Computed values

Hf3 Mg1 Pd12 [P4/mmm] | r2SCAN meta-GGA (remark: doubtful) | density of states within about 0.4 eV of the Fermi level 0.356 states/eV per atom
zinc-blende InN, sodium-on-indium substitution (Na_In), site fraction 1/16 | DFT-LDA (remark: doubtful) | substitution energy 3.35 eV
TiSn2S6, sheet | HSE06 hybrid DFT | electron affinity 5.97 eV
K2 Na2 S1 Se1 [P4mm], neutral hydrogen interstitial (H_i), supercell size: 24 atoms | N12 | net spin moment of the cell 1 μB | largest spin moment on one atom 0.220 μB
PtCu3 [Pm-3m], Lu substituting for Pt, 1 in 8 | HSE06 hybrid DFT | density of states within about 0.4 eV of the Fermi level 0.244 states/eV per atom
Ni4 Pt5, film, in (001) orientation,, ~8 Å slab cut parallel to the {210} planes of the cubic parent structure | PBEsol+DMFT | largest lasting moment of a d shell in the paramagnet 0.555 μB | largest instantaneous moment of a d shell 1.072 μB | mass enhancement of the quasiparticles 1.795
211 MAX phase Ti2AlC, silver-on-aluminum substitution (Ag_Al), site fraction 1/8 | r2SCAN-L | density of states within about 0.4 eV of the Fermi level 0.493 states/eV per atom
Se4 Ti5 [I4/m], scandium-on-titanium substitution (Sc_Ti) (7-fold site), site fraction 1/15 | HSE06 hybrid DFT | density of states within about 0.4 eV of the Fermi level 0.558 states/eV per atom